Calculated properties

According to r2SCAN shifted to the HSE06 gap, GaBeNaCl4 (P21/m) has a refractive index at long wavelengths of 1.79, an electronic permittivity of 3.21, a refractive index at 589 nm of 1.83, a birefringence at long wavelengths of 0.036, a birefringence at 589 nm of 0.041 and a Abbe number of 28. At the r2SCAN shifted to the HSE06 gap + spin-orbit coupling level, Bi2LuO4I (P4/mmm) shows a refractive index at long wavelengths of 2.50, an electronic permittivity of 6.23, a refractive index at 589 nm of 2.75, a birefringence at long wavelengths of 0.100, a birefringence at 589 nm of 0.198 and an onset of direct absorption at 1 per μm of 2.14 eV. At the r2SCAN+rVV10 shifted to the HSE06 gap level, In2SiSeS2 (C2/m) shows a refractive index at long wavelengths of 3.00, an electronic permittivity of 9.01, a refractive index at 589 nm of 3.65, a birefringence at long wavelengths of 0.207, a birefringence at 589 nm of 0.346 and an onset of direct absorption at 1 per μm of 1.58 eV. According to r2SCAN+rVV10 shifted to the HSE06 gap, ThCaP2 (R-3m) has a refractive index at long wavelengths of 3.34, an electronic permittivity of 11.2, a refractive index at 589 nm of 3.46, a birefringence at long wavelengths of 0.203, a birefringence at 589 nm of 0.365 and an onset of direct absorption at 1 per μm of 1.29 eV. At the r2SCAN+rVV10 shifted to the HSE06 gap level, Tb3CeRb3Se8 (R-3m) shows a refractive index at long wavelengths of 2.27, an electronic permittivity of 5.17, a refractive index at 589 nm of 2.52, a birefringence at long wavelengths of 0.204, a birefringence at 589 nm of 0.383 and an onset of direct absorption at 1 per μm of 2.35 eV. According to r2SCAN+rVV10 shifted to the HSE06 gap, Sr8ON4 (F-43m) has a refractive index at long wavelengths of 2.97, an electronic permittivity of 8.82, a refractive index at 589 nm of 2.60, an onset of direct absorption at 1 per μm of 1.03 eV, a calculated onset above band gap of 0.18 eV and an onset of direct absorption at 10 per μm of 1.08 eV. At the r2SCAN+U shifted to the HSE06 gap level, Gd3MoO7 (P212121) shows a refractive index at long wavelengths of 2.22, an electronic permittivity of 4.94, a refractive index at 589 nm of 2.35, a birefringence at long wavelengths of 0.073, a birefringence at 589 nm of 0.086 and an onset of direct absorption at 1 per μm of 2.20 eV. According to r2SCAN+rVV10 shifted to the HSE06 gap, Rb2SbCl3F2 (P-1) has a refractive index at long wavelengths of 1.79, an electronic permittivity of 3.21, a refractive index at 589 nm of 1.84, a birefringence at long wavelengths of 0.071, a birefringence at 589 nm of 0.091 and a Abbe number of 20. At the r2SCAN shifted to the HSE06 gap level, FeMo3S4 (P-1) shows a refractive index at long wavelengths of 4.09, an electronic permittivity of 16.8, a refractive index at 589 nm of 3.98, a birefringence at long wavelengths of 0.247, a birefringence at 589 nm of 0.947 and an onset of direct absorption at 1 per μm of 1.30 eV. At the r2SCAN+U shifted to the HSE06 gap level, Al15Fe9O32 (C2) shows a refractive index at long wavelengths of 1.83, an electronic permittivity of 3.35, a refractive index at 589 nm of 1.85, a birefringence at long wavelengths of 0.015, a birefringence at 589 nm of 0.025 and an onset of direct absorption at 1 per μm of 3.19 eV. At the r2SCAN shifted to the HSE06 gap level, AlPbTlF6 (Imma) shows a refractive index at long wavelengths of 1.66, an electronic permittivity of 2.77, a refractive index at 589 nm of 1.69, a birefringence at long wavelengths of 0.007, a birefringence at 589 nm of 0.008 and a Abbe number of 39. At the r2SCAN+rVV10 shifted to the HSE06 gap level, SnLi2Cl6 (P-31m) shows a refractive index at long wavelengths of 1.79, an electronic permittivity of 3.21, a refractive index at 589 nm of 1.82, a birefringence at long wavelengths of 0.030, a birefringence at 589 nm of 0.033 and a Abbe number of 34. According to r2SCAN+rVV10 shifted to the HSE06 gap, C15H15ClN4O4 (P-1) has a refractive index at long wavelengths of 2.04, an electronic permittivity of 4.15, a refractive index at 589 nm of 2.74, a birefringence at long wavelengths of 1.052, a birefringence at 589 nm of 2.451 and an onset of direct absorption at 1 per μm of 2.20 eV. According to r2SCAN+U+rVV10 shifted to the HSE06 gap, CoCdTlCl5 (C2/c) has a refractive index at long wavelengths of 1.86, an electronic permittivity of 3.45, a refractive index at 589 nm of 1.90, a birefringence at long wavelengths of 0.025, a birefringence at 589 nm of 0.027 and a Abbe number of 29. According to r2SCAN+rVV10 shifted to the HSE06 gap, SnHgTl2Te4 (I-42m) has a refractive index at long wavelengths of 3.67, an electronic permittivity of 13.5, a refractive index at 589 nm of 4.14, a birefringence at long wavelengths of 0.248, a birefringence at 589 nm of 0.902 and an onset of direct absorption at 1 per μm of 1.02 eV. According to r2SCAN+rVV10 shifted to the HSE06 gap, Sr2SnS3 (Immm) has a refractive index at long wavelengths of 2.69, an electronic permittivity of 7.23, a refractive index at 589 nm of 3.65, a birefringence at long wavelengths of 0.505, a birefringence at 589 nm of 2.294 and an onset of direct absorption at 1 per μm of 2.19 eV. According to r2SCAN+U shifted to the HSE06 gap, HfMn2Ba3O9 (P63/mmc) has a refractive index at long wavelengths of 2.20, an electronic permittivity of 4.83, a refractive index at 589 nm of 2.28, a birefringence at long wavelengths of 0.068, a birefringence at 589 nm of 0.084 and a Abbe number of 20. At the r2SCAN+rVV10 shifted to the HSE06 gap level, LiInSn2Br6 (R3) shows a refractive index at long wavelengths of 2.27, an electronic permittivity of 5.16, a refractive index at 589 nm of 2.48, a birefringence at long wavelengths of 0.024, a birefringence at 589 nm of 0.060 and an onset of direct absorption at 1 per μm of 2.47 eV. At the r2SCAN shifted to the HSE06 gap level, InZnPS (R3m) shows a refractive index at long wavelengths of 2.64, an electronic permittivity of 6.95, a refractive index at 589 nm of 2.88, a birefringence at long wavelengths of 0.029, a birefringence at 589 nm of 0.043 and an onset of direct absorption at 1 per μm of 1.84 eV. At the r2SCAN shifted to the HSE06 gap level, AcCa2SbO6 (Pc) shows a refractive index at long wavelengths of 1.89, an electronic permittivity of 3.58, a refractive index at 589 nm of 1.92, a birefringence at long wavelengths of 0.018, a birefringence at 589 nm of 0.019 and a Abbe number of 48. At the r2SCAN+U shifted to the HSE06 gap level, β-chromium oxyhydroxide (Pmn21) shows a refractive index at long wavelengths of 2.08, an electronic permittivity of 4.32, a refractive index at 589 nm of 2.13, a birefringence at long wavelengths of 0.015, a birefringence at 589 nm of 0.018 and a Abbe number of 31. When CrO(OH) (R-3m) is measured, the refractive index is 2.155 (at 589 nm, middle principal value). According to r2SCAN+U shifted to the HSE06 gap, RbVF4 (Cmmm) has a refractive index at long wavelengths of 1.48, an electronic permittivity of 2.18, a refractive index at 589 nm of 1.49, a birefringence at long wavelengths of 0.041, a birefringence at 589 nm of 0.043 and a Abbe number of 64. According to r2SCAN shifted to the HSE06 gap, clinopyroxene MgCaGe2O6 has a refractive index at long wavelengths of 1.75, an electronic permittivity of 3.07, a refractive index at 589 nm of 1.77, a birefringence at long wavelengths of 0.047, a birefringence at 589 nm of 0.048 and a Abbe number of 51. According to r2SCAN shifted to the HSE06 gap + spin-orbit coupling, Sr5Te4Se (I4/mmm) has a refractive index at long wavelengths of 2.30, an electronic permittivity of 5.30, a refractive index at 589 nm of 2.47, a birefringence at long wavelengths of 0.003, a birefringence at 589 nm of 0.007 and an onset of direct absorption at 1 per μm of 2.92 eV.